Na4Si2As2O3 in R32; DFT-r2SCAN; volumetric mass density 2.85 g cm⁻³; signed distance to the hull of all other phases (positive above) 31 meV/atom; cohesive energy 4.12 eV per atom